amorphous ternary oxide containing gallium and zinc in a mole ratio of 2 to 1, Ga atom (bonded to 5 O at 1.84 to 2.10 Å), quenched, defect-free, sample ID 8 by LAK on r²SCAN geometries (remark: such values missed their lab check; a learned potential made the glass) -> quadrupole coupling C_Q of ⁷¹Ga -18.6 MHz
amorphous ternary oxide containing gallium and zinc in a mole ratio of 5 to 1, Ga atom (bonded to 6 O; 3.78 Å from the defect) at interstitial H (charge -1; as a hydroxyl; nearest metals Ga at 2.3 Å, Ga at 2.4 Å, Ga at 2.6 Å, Zn at 2.7 Å and Ga at 3.1 Å) by LAK on r²SCAN geometries (remark: such values missed their lab check; a learned potential made the glass; metals trap two of the electrons) -> quadrupole coupling C_Q of ⁷¹Ga -16.7 MHz
amorphous ternary oxide containing indium and gallium in a mole ratio of 1 to 5, Ga atom (bonded to 5 O at 1.88 to 1.95 Å), quenched, defect-free, sample ID 4 by LAK on r²SCAN geometries (remark: such values missed their lab check; a learned potential made the glass) -> quadrupole coupling C_Q of ⁷¹Ga -7.9 MHz
amorphous ternary oxide containing indium and gallium in a mole ratio of 1 to 2, Ga atom (bonded to 4 O; 3.67 Å from the defect) at interstitial H (charge -1; as a hydroxyl; nearest metals Ga at 2.5 Å, Ga at 2.5 Å, Ga at 2.5 Å, Ga at 2.6 Å and In at 2.8 Å) by LAK on r²SCAN geometries (remark: such values missed their lab check; a learned potential made the glass; metals trap two of the electrons, and in HSE06 such forms are almost never as stable as charge +1; includes a lasting rearrangement of the glass) -> quadrupole coupling C_Q of ⁷¹Ga 14.6 MHz
amorphous Ga2O3, Ga atom (neighbours O at 1.95, 2.00, 2.09, 2.32 and 2.34 Å; H at 1.55 Å; nearest metal Ga at 3.07 Å; 1.55 Å from the defect) at interstitial H (charge -1; as H on metal; nearest metals Ga at 1.6 Å, Ga at 2.8 Å, Ga at 2.9 Å, Ga at 3.0 Å and Ga at 3.2 Å) by LAK on r²SCAN geometries (remark: such values missed their lab check; a learned potential made the glass; usually not the lowest form at this charge) -> quadrupole coupling C_Q of ⁷¹Ga -37.5 MHz, field-gradient asymmetry η 0.49